Computed values

Y2MgCo2 (Immm) | r²SCAN | magnetization M: 0.00 μ_B/atom
K6Ba2SrTe6 (R-3) | r2SCAN+rVV10 | atomic volume: 42.0 Å^3/atom
Sc4Zr3MoN8 (R-3m) | r²SCAN | atomic volume: 11.4 Å^3/atom
Sc3AlO6 (R-3) | r²SCAN | self-trapping energy of the electron polaron: 0.25 eV | depth of the electron polaron state below the conduction band minimum: 0.82 eV | depth of the self-trapped electron level on Sc: 0.82 eV
CsCe12O24 (P2/m) | r²SCAN (remark: the magnetic order is undecided) | maximum atomic magnetic moment μ_max: 0.35 Bohr magnetons | magnetization: 0.02 T | abs(P(EF)): 82 % | magnetic energy difference ΔE = E_other − EFM (lowest-energy other order): 0.0 meV per magnetic atom
LaLuTiO5 (Pnma), ion: O, by: vacancy, directions: 1 | a learned potential (on structures that it relaxed and DFT didn't) | O vacancy migration barrier along the lowest-energy path (machine-learning potential): 0.26 eV
W3O7(PO4)F (P1) | HSE06+D3 | magnetization M: 0.00 μ_B/atom
ordered Ga0.75Al0.25Te (P3m1) | r2SCAN+rVV10 | magnetization M: 0.00 μ_B/atom
Tl3ZnCl5 (I4/mcm), (001) face | r2SCAN+rVV10 | surface energy σ: 0.32 J m⁻²
Sc2Mg3Sn3 (P63/mcm) | r²SCAN | mass density: 4.47 g/cc | energy relative to the most stable decomposition products: 38 meV per atom | cohesive energy Ec: 3.31 eV atom⁻¹ | electronic density of states at the Fermi level N(EF): 0.22 per eV per atom
ordered Ta1.25Nb0.75C (P3m1) | r²SCAN | resistivity–MFP product: 24.4 10⁻¹⁶ Ω m² | resistivity × electron MFP, best axis: 20.9 10⁻¹⁶ Ω m² | resistivity–mean free path product along the least favorable axis: 26.7 10⁻¹⁶ Ω m² | spin polarization of the current (negative for minority spin): 0.00 %
Pb2HfO4 (Aea2) | HSE06 | calculated Eg^dir: 3.26 eV
LuTa2B6 (R-3m) | r²SCAN | magnetization M: 0.00 μ_B/atom
CsCa3O (P4mm) | r²SCAN | mass density: 1.99 g/cc | energy relative to the most stable decomposition products: 95 meV per atom | cohesive energy Ec: 3.15 eV atom⁻¹ | electronic density of states at the Fermi level N(EF): 0.66 per eV per atom
ordered CdTe0.5S0.5 (P-4m2), (001) face | r2SCAN+rVV10 | surface energy σ: 0.54 J m⁻²
ordered Hg0.4Cd0.6Se0.2S0.8 (I-4m2), hydrogen interstitial defect (H_i) | the study of a defect (r2SCAN+rVV10, against HSE06's band edges) | energy of formation of the defect with the Fermi energy at the gap centre, in the growth limit that favours it: 0.70 eV
BaS2 (C2/c) | r²SCAN | shear modulus of elasticity: 14 GPa | elastic modulus: 38 GPa
BaSr8CaSi4Se8 (Pmn21), neutral Se vacancy | r²SCAN | change in net magnetic moment per vacancy: 0.00 Bohr magnetons
Sr3SnTe4 (R3m) | r2SCAN+rVV10 | calculated VBM–CBM gap: 0.99 eV
YZrRe4 (P63mc) | r²SCAN | heat of formation: -0.31 eV atom⁻¹
Ca6SnTe7F42 (R3) | r²SCAN | mass density: 3.33 g/cc | energy relative to the most stable decomposition products: 101 meV per atom | cohesive energy Ec: 4.03 eV atom⁻¹
Cs4NiPtAs4 (Pnnm) | r²SCAN | mass density: 5.40 g/cc | energy relative to the most stable decomposition products: -3 meV per atom | cohesive energy Ec: 3.06 eV atom⁻¹
MgTaF7 (Imma), (112) face | r2SCAN+rVV10 (remark: may be polar) | surface energy σ: 0.46 J m⁻²
Li2WO4 (Fd-3m) | PBE0 | calculated Eg^dir: 7.28 eV | calculated E_gap with SO coupling: 7.24 eV | mass density: 5.73 g/cc [measured: Li2WO4 (R-3): optical gap 3.5 eV (indirect allowed Tauc fit, UV-Vis Kubelka-Munk Tauc plot)]
Ti8B16H (P3m1) | a learned potential, on a structure that the potential relaxed and DFT didn't | volume of the MLFF-optimized structure without DFT optimization: 8.19 Å^3/atom | energy of formation ΔEf from a machine-learned interatomic potential at the geometry optimized with that potential rather than DFT: -0.946 eV atom⁻¹ | machine-learned force field energy above the hull of competing phases (MLFF-optimised geometry, not optimised by DFT): 63 meV per atom
LiNiSi (P4/nmm) | r²SCAN | calculated VBM–CBM gap: 0.00 eV
Mn4ScN5 (P3m1), (0001) surface | r²SCAN | surface energy σ: 1.25 J m⁻²
Li2MgCl4 (Fd-3m) | r2SCAN+rVV10 | shear modulus of elasticity: 15 GPa | elastic modulus: 39 GPa
ScHf6Sn2N6 (R-3m) | r²SCAN | mass density: 11.47 g/cc | energy relative to the most stable decomposition products: 62 meV per atom | cohesive energy Ec: 6.74 eV atom⁻¹ | electronic density of states at the Fermi level N(EF): 0.28 per eV per atom
BiCuOS (P4/nmm) | HSE06 | calculated VBM–CBM gap: 1.51 eV [measured: band gap 1.07 eV (approximate)]
Y5GaS4 (Cmcm) | r2SCAN+rVV10 | magnetization M: 0.00 μ_B/atom
MnNi2Pt3 (P4/mmm), (201) face | r²SCAN | surface energy σ: 2.28 J m⁻²